Calculated properties

amorphous InGaZnO4 (a-InGaZnO4), O atom (bonded to 2 Ga and 1 Zn; 3.28 Å from the defect) at an O vacancy (charge 0; the missing O was bonded to 1 In and 2 Ga; nearest metals Ga at 1.6 Å, Ga at 1.8 Å, In at 2.3 Å, Zn at 2.9 Å and Zn at 3.0 Å) by r2SCAN (remark: such values missed their lab check; a learned potential made the glass) -> C_Q(¹⁷O) 4.67 MHz, electric field gradient asymmetry parameter 0.08